Compound, Functional, Remark, Result
R-3c NaNO3(0001) on P42/mnm GeO2(101), r2SCAN+rVV10 with HSE06 band edges, -, valence band offset (NaNO3 relative to GeO2) 0.0126 eV; conduction band offset (NaNO3 relative to GeO2) 1.39 eV
trigonal SiO2(10-10) with a tetragonal KAgO(101) overlayer, r2SCAN+rVV10, -, shortest nearest-neighbor distance across the interface 1.57 Å
rock-salt PbPo(100) with a fcc Al(111) overlayer, r2SCAN+rVV10, this method failed a lab check: work of separation, W_sep 0.721 J m⁻²
cubic La2O3(110) with a hexagonal Sc5Si3(10-10) overlayer, r2SCAN+rVV10, this method failed a lab check: work of separation, W_sep 1.83 J m⁻²
β-TeO3(0001) with a fcc Au(111) overlayer, r2SCAN+rVV10, -, shortest nearest-neighbor distance across the interface 2.22 Å; interfacial dipole shift -3.01 eV
rhombohedral RbDyS2(10-14) with an anti-ThCr2Si2-type Gd2BiO2(103) overlayer, r2SCAN+rVV10, -, shortest nearest-neighbor distance across the interface 2.21 Å; interfacial dipole shift 1.29 eV
stannite Cu2CdGeTe4(001) with a fcc Ac(100) overlayer, r2SCAN+rVV10, -, shortest nearest-neighbor distance across the interface 2.88 Å; interfacial dipole shift -1.89 eV
Pm-3m SrTl(110) on Cmcm Al2TiO5(010), r2SCAN+rVV10, this method failed a lab check: work of separation, W_sep 1.03 J m⁻²